First-principles data

crystal  space group  system  functional  remark  result
Au2Cu2Sn  P4/mbm  (100) surface, 10.4 Å film  SG4  doubtful: it includes the strain energy of another functional's geometry  surface energy σ 1.19 J/m2
monoclinic W$_3$TaSSe$_7$  Cm  neutral W$_{Se}$ defect (site 1 of 7), 24-atom cell  vdW-DF-cx  -  D(E) averaged from about 0.4 eV below to about 0.4 eV above E$_F$ 0.422 states/eV per atom
cubic Al$_2$CuRu  Fm$\bar{3}$m  -  GGA-PBEsol  -  elastic stiffness constant C$_{44}$ 111.5 GPa; isotropic Poisson ratio (VRH) 0.354
trigonal Cr$_2$TiO$_6$  P$\bar{3}$1m  -  MS2  -  magnetic moment per atom 0.44 μB/atom
L12 SnNi$_3$  -  vanadium atom occupying a Ni lattice site, 1 in 24  r2SCAN+rVV10  -  D(E) averaged from about 0.4 eV below to about 0.4 eV above E$_F$ 0.648 states/eV per atom; spin polarisation near the Fermi level -1.92 %; total spin moment per cell 3.395 μ_B; largest local spin magnetic moment μ$_{spin}$ 1.554 μ_B
monoclinic Ti$_2$Te  C2/m  (001) surface, 9.4 Å film  vdW-DF-C09  doubtful: it includes the strain energy of another functional's geometry  surface energy σ 0.74 J/m2
orthorhombic In$_6$La$_5$Sr  Immm  neutral In$_{i}$ defect, 24-atom cell, from the pure elements  r2SCAN+SOC  doubtful: it includes the strain energy of another functional's geometry  formation energy 1.25 eV
Ag$_2$TeI$_6$  -  2D slab  r2SCAN meta-GGA  -  theoretical largest gap near E$_F$ 1.727 eV; theoretical energy gap between occupied and unoccupied states 1.727 eV
monoclinic Co$_2$Mn$_3$  C2/c  -  HSE06 hybrid DFT  -  D(E) averaged from about 0.2 eV below to about 0.2 eV above E$_F$ 0.849 states/eV per atom
hexagonal Pt$_3$SrSi$_2$  P6/mmm  -  r2SCAN+rVV10+SOC  -  D(E) averaged from about 0.4 eV below to about 0.4 eV above E$_F$ 0.462 states/eV per atom
monoclinic BiSc$_4$Se$_2$  P2$_1$/m  Sn$_{Bi}$ defect, 1 in 4  optB88-vdW  -  D(E) averaged from about 0.4 eV below to about 0.4 eV above E$_F$ 0.705 states/eV per atom
tetragonal Zn$_2$CuTa  P4mm  (110) surface, 7.9 Å film  GGA-PBEsol  -  surface energy σ 1.94 J/m2
monoclinic Sn$_2$Ge$_9$Si  Cm  -  r2SCAN meta-GGA  -  unit cell dimension a 21.37 angstrom; b-axis length 4.103 angstrom; length of lattice vector c 7.126 angstrom
rhombohedral NiBa$_3$S$_4$  R$\bar{3}$c  -  GGA-PBEsol  -  largest local spin magnetic moment μ$_{spin}$ 1.001 μ_B
1T-VS2  P-3m1  Sb substituting for S, 1 in 18  rVV10  doubtful  total spin moment per cell 4.112 μ_B
cubic ZnSc$_2$Mg  Fm$\bar{3}$m  -  GGA-PBEsol  without LO-TO splitting  ω$_{max}$(Γ) 279 cm^-1
orthorhombic ZnBaCl$_4$  Pbcn  -  r2SCAN meta-GGA  -  ΔH$_f$ -2.18 eV/atom
TiTaNi2Si2  Amm2  neutral Ti vacancy, 24-atom cell  optB86b-vdW  -  D(E) averaged from about 0.4 eV below to about 0.4 eV above E$_F$ 0.706 states/eV per atom
tetragonal Zn$_3$Ni$_2$Nb  P4/mmm  (101) surface, 10.9 Å film  HSE06 hybrid DFT  -  D(E) averaged from about 0.2 eV below to about 0.2 eV above E$_F$ 0.424 states/eV per atom
WPt5  Cmmm  (010) surface, 11.7 Å film  GGA-PBEsol  -  surface energy σ 1.94 J/m2
monoclinic Mn$_2$MgCl$_6$  C2/m  -  HSE06 hybrid DFT  not the ground state; doubtful  electron band mass 1.26 m0
triclinic Ga$_2$Al$_{16}$Rh$_{15}$Ir$_3$  P1  middle pair  SG4  -  D(E) averaged from about 0.4 eV below to about 0.4 eV above E$_F$ 0.356 states/eV per atom
trigonal Sn$_4$HfS$_2$Se$_8$  P3m1  -  DD-r2SCANH  -  theoretical largest gap near E$_F$ 1.343 eV; theoretical energy gap between occupied and unoccupied states 1.343 eV
hexagonal VSe$_2$ (vanadium diselenide)  P$\bar{6}$m2  2D slab, 1 layer  optB88-vdW  -  magnetic moment per atom 0.31 μB/atom
cubic MoBaO$_3$  -  Sc$_{Ba}$ defect, 14.3% Sc  r2SCAN meta-GGA  doubtful: the cell's symmetry or starting geometry may have kept it from a lower structure  unit cell dimension a 4.017 angstrom; mean dopant–neighbour distance over the 12 closest atoms 2.755 angstrom; per-atom volume change ΔV/V$_0$ -1.603 %
inverse trirutile V$_2$WO$_6$  -  Ta$_{W}$ defect, 1 in 4  OFR2  doubtful: it includes the strain energy of another functional's geometry  ΔE$_{sub}$ -2.67 eV
triclinic SnMgSb  P1  neutral V$_{Sn}$ defect (site 2 of 2), 24-atom cell  GGA-PBEsol  -  average displacement of first-nearest-neighbor atoms away from the defect site -0.424 angstrom; largest host-atom relaxation distance 1.248 angstrom
InGa3P3Sb  Pm  -  r2SCAN meta-GGA  -  theoretical band gap 0.20 eV
orthorhombic Tl$_2$FrF$_7$  Cmmm  neutral V$_{F}$ defect (5-fold site), 30-atom cell  HSE06 hybrid DFT  -  theoretical largest gap near E$_F$ 3.449 eV; theoretical energy gap between occupied and unoccupied states 0.000 eV
cubic AgMgSr$_2$  Fm$\bar{3}$m  Ba$_{Sr}$ defect, 1 in 16  rMS-RPBEl  -  D(E) averaged from about 0.4 eV below to about 0.4 eV above E$_F$ 0.832 states/eV per atom
cubic RhV$_{15}$  Pm$\bar{3}$m  neutral Vac$_{V}$ defect (site 3 of 4), 32-atom cell  r2SCAN meta-GGA  -  average displacement of first-nearest-neighbor atoms away from the defect site -0.136 angstrom; largest host-atom relaxation distance 0.137 angstrom
triclinic SnGeSe$_2$Te$_2$  P1  -  HSEsol  -  50th-percentile optical transition energy 3.976 eV